Formula; Symmetry; Case; lab value; Theory; Result
Al2PAs; P3m1; +1.5% biaxial strain in the (0001) plane; -; r²SCAN; cell volume per atom 22.2 Å^3/atom
tungsten (W); Im-3m; -; bulk modulus = 323.2 GPa (bcc); r2SCAN+rVV10; B0 325 GPa